YZrN2 (R-3m) | r2SCAN, from the Fermi surface | mean plasma frequency: 6.08 eV
Ti10O13N3 (Cm) | r2SCAN, from the Fermi surface | mean plasma frequency: 2.55 eV
Ba8Bi10O27 (R-3) | r2SCAN, from the Fermi surface | mean plasma frequency: 1.08 eV
C14 Laves phase Mg2Cu3Si | r2SCAN, from the Fermi surface | mean plasma frequency: 5.32 eV
hexagonal dinickel silicide | r2SCAN, from the Fermi surface | mean plasma frequency: 5.48 eV [lab value: Ni2Si (Pnma): plasma energy 2.4 eV (optical)]
AlGe2S4 (Fd-3m) | r2SCAN+rVV10, from the Fermi surface | mean plasma frequency: 2.57 eV
SrAlSi5 (strontium aluminum silicide) (Pnma) | r2SCAN, from the Fermi surface | mean plasma frequency: 3.60 eV
Cu11Zn4GeSe16 (R3m) | r2SCAN, from the Fermi surface | mean plasma frequency: 2.01 eV
D03 tricopper antimonide | r2SCAN, from the Fermi surface | mean plasma frequency: 4.79 eV
MgInN2 (magnesium indium nitride) (I-42d) | r2SCAN+rVV10, from the Fermi surface | mean plasma frequency: 2.58 eV
LiCu12Al16 intermetallic (I-43m) | r2SCAN, from the Fermi surface | mean plasma frequency: 4.78 eV
LiMnAu intermetallic (P4/nmm) | r2SCAN, from the Fermi surface | mean plasma frequency: 4.29 eV
CuAu2Zn3 (P4/mmm) | r2SCAN, from the Fermi surface | mean plasma frequency: 8.34 eV
CuAg2Zn3 intermetallic (P-62m) | r2SCAN, from the Fermi surface | mean plasma frequency: 6.50 eV
Heusler Ni2ZrGa | r2SCAN, from the Fermi surface | mean plasma frequency: 4.27 eV
PaRhGe (protactinium rhodium germanide) (Pnma) | r2SCAN, from the Fermi surface | mean plasma frequency: 0.67 eV
MgTi3N4 (magnesium titanium nitride) (Pm-3m) | r2SCAN, from the Fermi surface | mean plasma frequency: 5.61 eV
Ag3Zn5Al3 intermetallic (P3m1) | r2SCAN, from the Fermi surface | mean plasma frequency: 6.13 eV
Zr6CoSn2 intermetallic (P-62m) | r2SCAN, from the Fermi surface | mean plasma frequency: 3.76 eV
Ta2O3F3 (R-3m) | r2SCAN, from the Fermi surface | mean plasma frequency: 3.51 eV
Pd3Pt2In3 intermetallic (Cmmm) | r2SCAN, from the Fermi surface | mean plasma frequency: 4.54 eV
LuB3C (P4/mbm) | r2SCAN, from the Fermi surface | mean plasma frequency: 5.36 eV
LuHfB4 (lutetium hafnium boride) (P6/mmm) | r2SCAN, from the Fermi surface | mean plasma frequency: 5.72 eV
SnBi3As6 (tin bismuth arsenide) (R3m) | r2SCAN+rVV10, from the Fermi surface | mean plasma frequency: 2.76 eV